Computed values

Crystal  Symmetry  Case  Functional  Remark  Result  lab value
Au-Cu-Ni-Sn compound Au₃CuNi₂Sn₂  Amm2  -2.4% [100] uniaxial strain  PBEsol  -  density of states within about 0.2 eV of the Fermi energy 0.476 states/eV per atom; elastic strain energy 2.360 meV atom⁻¹; longitudinal stress in uniaxial tension (+) or compression (−) -2.014 GPa  -
SnSi₂Ge₃  Imm2  biaxially strained by -1.2% in the (001) plane  SevenNet-0 (machine-learned potential)  -  elastic strain energy 1.595 meV atom⁻¹; average in-plane normal stress (+ tensile, − compressive) -0.895 GPa  -
GePbC2  P-6m2  -  rVV10  -  elastic constant C44 8.90 GPa; isotropic Poisson ratio (VRH) 0.279  -
cadmium nickel oxide CdNi₇O₈  Amm2  -  PBE+U  -  V/N 11.8 Å³ per atom  -
sodium gadolinium iodide Na₃GdI₆  C2  -  PBE+U  -  formation energy per atom -1.56 eV per atom  -
Hg-Li compound Hg₃Li  P6₃/mmc  using the Hg₃Ga cell parameters  PBE  -  calculated energy gap 0.00 eV  unstrained Hg3Li (DO_19, P63/mmc): band gap 0 eV (a metal, no gap)
antiperovskite AlSc₃N  -  -  PBE  -  density of states within about 0.2 eV of the Fermi energy 0.479 states/eV per atom; intraband plasma frequency ωp (isotropic average) 2.991 eV; direction-averaged resistivity scaling figure of merit (ρ0λ) 19.37 10⁻¹⁶ Ω m²  -
gold carbide Au₄C₃  R3̄m  at 5 GPa  PBEsol  -  V/N 13.6 Å³ per atom  -
Nb₂CN  P3m1  -  PBE  -  density of states within about 0.2 eV of the Fermi energy 0.700 states/eV per atom; average Fermi velocity 3.317 10⁵ m/s; intraband plasma frequency ωp (isotropic average) 4.796 eV; ab-plane unscreened plasma frequency 3.647 eV; c-axis Drude plasma frequency 6.511 eV; direction-averaged resistivity scaling figure of merit (ρ0λ) 8.978 10⁻¹⁶ Ω m²  -
TiSSe  -  freestanding sheet, using the SnSSe cell parameters  MS2  doubtful  CBM depth below vacuum 5.49 eV  -
ordered Cd₀.₂Mg₀.₈S₀.₂Se₀.₈  Imm2  -  PET-OMat-S (machine-learned potential)  -  lowest ω_opt(Γ) (< 0 if imaginary) 42.32 1/cm  -
rock-salt ZrN  -  ε = -2.4% along [110], all other strain components zero  SevenNet-l3i5 (machine-learned potential)  -  lowest ω_opt(Γ) (< 0 if imaginary) 468.9 1/cm  -
lithium tin tungsten oxide Li₂SnWO₆  R3  -  PET-OMat-S+D3(BJ) (machine-learned potential)  -  bulk modulus K 135 GPa  -
B2 AlTi  -  -  PBEsol  -  mass per unit volume 3.956 g/cm^3; average nearest-neighbor distance 2.733 angstrom; unit cell dimension a 3.155 angstrom; Ti-site bond length averaged over the 8 nearest neighbours 2.733 angstrom  AlTi (P4/mmm): density 3.8 g/cm³ (stoichiometric binary)
Ca₄CI₄  I4/mmm  at 3 GPa  PBE  -  V/N 27.9 Å³ per atom  -
niobium tungsten oxide Nb₃WO₈  Cmmm  -  LAK  -  calculated energy gap 0.00 eV  -